DFT results

Within PBEsol, Be1 Hg3 S4 (space group P-43m) is found to have a mean electron effective mass of 0.08 electron masses.
Bi1 In1 O6 Sb2 (space group Pc) was studied in r²SCAN, where its mean electron effective mass equals 0.64 electron masses.
Ca2 Cd1 O6 Te1 (space group R3) was studied in HSE06, where its mean electron effective mass equals 0.41 electron masses.
BaPdO3 (space group P63mc) was studied in PBEsol+U, where its mean electron effective mass equals 1.50 electron masses.
Ga1 In3 N5 Sc1 (space group R3m) was studied in r²SCAN, where its mean electron effective mass equals 0.13 electron masses.
CuAu-ordered CuGaS2 (space group P-4m2) was studied in r²SCAN, where its mean electron effective mass equals 0.17 electron masses. As measured, CuGaS2 (I-42d) has an electron mass of 0.13 m_e (phase-shift-difference).
Cu4 S3 Te1 Ti1 (space group Cm) was studied in r²SCAN, where its mean electron effective mass equals 0.68 electron masses.
Within r²SCAN, In3 Li1 P2 Se2 (space group P-4m2) is found to have a mean electron effective mass of 0.13 electron masses.
Within r²SCAN, Bi1 La1 O6 Sc2 (space group Cc) is found to have a mean electron effective mass of 0.68 electron masses.
magnesite (MgCO3) (space group R-3c) (+0.75% biaxial strain in the (0001) plane) was studied in WC, where its mean electron effective mass equals 1.19 electron masses.
Ba2 Cd1 S3 (space group Immm) was studied in r²SCAN, where its mean electron effective mass equals 0.34 electron masses.
Within PBEsol+SOC, MgSiPSb (space group Cc) is found to have a mean electron effective mass of 0.34 electron masses.
Within r2SCAN+D3(BJ), Al1 As1 Ge1 Se1 (space group P3m1) is found to have a mean electron effective mass of 0.43 electron masses.
Within EV93, Sc3Al3N2O6 (space group C2/m) is found to have a mean electron effective mass of 1.03 electron masses.
B2NP (space group Pmc21) was studied in r²SCAN (remark: doubtful), where its mean electron effective mass equals 0.28 electron masses.
Sn2Zn2S3Se (space group P3m1) was studied in r²SCAN, where its mean electron effective mass equals 0.52 electron masses.
Within PBEsol, Ge1 Li1 P1 (space group R3m) (remark: doubtful: the gap is so narrow that the bands may be inverted) is found to have a mean electron effective mass of 0.29 electron masses.
RaPdCl6 (space group R-3m) was studied in LAK (remark: doubtful), where its mean electron effective mass equals 0.60 electron masses.
Within r2SCAN+rVV10, Nb1 O8 Ta1 Y2 (space group P2) is found to have a mean electron effective mass of 3.64 electron masses.
Within HISS, Cd3 Hg1 S3 Te1 (space group P3m1) is found to have a mean electron effective mass of 0.14 electron masses.
Within LDA, H6 Ir1 Pb1 Rb1 (space group F-43m) is found to have a mean electron effective mass of 0.53 electron masses.
Al2 As5 Ga1 In2 (space group Imm2) was studied in r²SCAN, where its mean electron effective mass equals 0.08 electron masses.
K2NaN9 (space group C2/m) was studied in AM05, where its mean electron effective mass equals 1.59 electron masses.
Within PBEsol, Au1 Ba2 N1 (space group R3m) (remark: doubtful) is found to have a mean electron effective mass of 0.23 electron masses.